First-principles data

| Compound | Case | Method | Remark | Quadrupole coupling C_Q of ¹⁷O [MHz] | Field-gradient asymmetry η |
|---|---|---|---|---|---|
| amorphous InGaZnO4 of low density (5.24 g/cm³) | O atom (bonded to 1 In and 2 Ga; 3.12 Å from the defect) at an O vacancy holding one H (charge +1; as H on metal; the missing O was bonded to 2 In and 2 Zn; nearest metals In at 2.0 Å, Zn at 2.2 Å, In at 2.2 Å, Zn at 2.3 Å and Ga at 3.4 Å) | r2SCAN | such values missed their lab check; a learned potential made the glass | 4.97 | 0.37 |